Formula  Space group  Case  Method  Remark  Result
HfSnSeS<sub>3</sub>  -  two-dimensional (2D) nanosheet  PET-OMat-S (machine-learned potential)  -  mean in-plane Young's modulus of the sheet 57.50 N/m
ordered In<sub>0.5</sub>Al<sub>0.25</sub>Ga<sub>0.25</sub>As<sub>0.75</sub>Sb<sub>0.25</sub>  Pmm2, orthorhombic  substitutional Pb impurity at the In site, site fraction 1/8  revPBE  doubtful: it includes the strain energy of another functional's geometry  substitution energy 1.09 eV